Task: estimate the SevenNet-0 (machine-learned potential) result for tetragonal Cu6Ag2Rh3Ni (space group I4mm).
Answer: transverse sound velocity vt of the polycrystalline aggregate 2.076 km/s and θD from elastic constants 292.6 K

Q: What does DFT-PBEsol give for monoclinic AuLaO3 (space group P21/m)?
A: The transverse sound velocity vt of the polycrystalline aggregate is 1.986 km/s and the θD from elastic constants is 267.4 K.

Q: What does PET-OMAD-S (machine-learned potential) give for orthorhombic Y4CSeS (space group Imma)?
A: The transverse sound velocity vt of the polycrystalline aggregate is 2.879 km/s and the θD from elastic constants is 333.7 K.

Q: What does Stillinger-Weber (force field) give for rhombohedral ordered Zn0.75Cd0.25S0.25Te0.75 (space group R3m)?
A: The transverse sound velocity vt of the polycrystalline aggregate is 2.165 km/s and the θD from elastic constants is 239.4 K.

Task: estimate the DFT-PBEsol result for RbK2TiCl6 (space group R-3).
Answer: transverse sound velocity vt of the polycrystalline aggregate 1.603 km/s and θD from elastic constants 172.0 K

Q: What does PET-OMat-S (machine-learned potential) give for cubic IrPdW6 (space group Pm-3)?
A: The transverse sound velocity vt of the polycrystalline aggregate is 2.163 km/s and the θD from elastic constants is 288.5 K.

Q: What does DFT-PBEsol give for orthorhombic ordered InTe0.5S0.5 (space group Pmn21)?
A: The transverse sound velocity vt of the polycrystalline aggregate is 1.728 km/s and the θD from elastic constants is 189.5 K.

Task: estimate the DFT-PBEsol result for orthorhombic Cd3PbSe2Te2 (space group Amm2).
Answer: transverse sound velocity vt of the polycrystalline aggregate 1.438 km/s and θD from elastic constants 152.3 K

Task: estimate the DFT (r2SCAN) result for monoclinic BiNa2Rb4As (space group C2/m).
Answer: transverse sound velocity vt of the polycrystalline aggregate 1.516 km/s and θD from elastic constants 146.9 K

Task: estimate the DFT (r2SCAN) result for monoclinic ordered Y2GaSn1.5Ge0.5 (space group Cm).
Answer: transverse sound velocity vt of the polycrystalline aggregate 2.333 km/s and θD from elastic constants 266.6 K

Task: estimate the DFT (r2SCAN) result for monoclinic In5Zn2ZrHf3 (space group Pm).
Answer: transverse sound velocity vt of the polycrystalline aggregate 2.460 km/s and θD from elastic constants 297.4 K

Q: What does DFT (r2SCAN) give for monoclinic Zr6C4NO (space group C2/m)?
A: The transverse sound velocity vt of the polycrystalline aggregate is 5.018 km/s and the θD from elastic constants is 706.0 K.

Q: What does DFT (r2SCAN) give for monoclinic Au2Rh3IrLa4 (space group Cm)?
A: The transverse sound velocity vt of the polycrystalline aggregate is 1.355 km/s and the θD from elastic constants is 159.8 K.

Task: estimate the PET-OMAD-S (machine-learned potential) result for tetragonal Zn6AuAg3Rh2 (space group I4mm).
Answer: transverse sound velocity vt of the polycrystalline aggregate 1.964 km/s and θD from elastic constants 269.9 K

Q: What does PET-MAD-S 1.6 (machine-learned potential) give for tetragonal TiZrLaBaN5 (space group I4/mmm)?
A: The transverse sound velocity vt of the polycrystalline aggregate is 3.119 km/s and the θD from elastic constants is 419.8 K.

Q: What does PET-MAD-S 1.6 (machine-learned potential) give for Hf4Zr2GaSb2 (space group Amm2)?
A: The transverse sound velocity vt of the polycrystalline aggregate is 2.211 km/s and the θD from elastic constants is 264.5 K.